First-principles data

When ZnSiO3 (space group No. 12) is calculated with AM05 (remark: doubtful: it includes the strain energy of another functional's geometry), the ΔHf is -2.07 eV atom⁻¹. Measurements on ZnSiO3 (phase not stated) find a formation enthalpy of -306.95 kcal/mol (298 K).